Simulation summary

Compound & Space group & Case & Method & Remark & Dissociative adsorption barrier of gas-phase H$_2$O (r2SCAN) [eV] & H$_2$O dissociation barrier relative to the adsorbed molecule at the r2SCAN level [eV] & Energy of the H$_2$O dissociation transition state with the r2SCAN functional [eV] & r²SCAN co-adsorption energy of adjacent H$_2$O fragments [eV] \\
\hline
CuSn$_4$S$_8$ & F-43m, No. 216 & (100) surface plane & r2SCAN & on (100), O next to Sn, H to S & 0.14 & 0.74 & 0.14 & -0.27 \\